Calculated properties

crystal	symmetry	theory	remark	result
BaCaHf2O6	P4mm, No. 99	PBE	doubtful	ΔHf -3.33 eV/atom
Si8C7Ge	P3m1, No. 156	rev-vdW-DF2	-	ΔHf -0.12 eV/atom
ordered Sn0.5Ge0.5	P3m1, No. 156	PBEsol	-	electronic density of states near the Fermi level (within about 0.2 eV) 0.127 states/eV per atom
HfSnSi2O8	Immm, No. 71	PBE	-	mh* (harmonic average over directions) 1.699 mₑ; isotropic shear modulus μ (Hill approximation) 123.4 GPa; isotropic Young's modulus in the Voigt–Reuss–Hill (VRH) scheme 312.8 GPa; Poisson's ratio (Voigt–Reuss–Hill average) 0.267; longitudinal sound velocity vl (polycrystalline) 7.745 km s⁻¹